{"formula": "hydroxylated (101) surface of α-cristobalite SiO2, initially with 4.9 single silanol groups nm⁻², after adsorbing 0.6 HF nm⁻²", "case": "1.63 nm² supercell", "xc": "r2SCAN+rVV10", "remark": "from a provisional projection", "mean ICOHP for H-O pairs where the added H binds to 1 O [eV]": -9.37, "ICOBI_avg (H–O) for added H with 1 H–O bonds": 0.78}
{"formula": "interstitial Ru in amorphous Ta3N5", "case": "EF = (E_VBM + E_CBM)/2", "xc": "r2SCAN+rVV10 on r2SCAN geometries", "remark": "not checked against measurements; a learned potential made the glass", "ground-state charge state [e]": 2}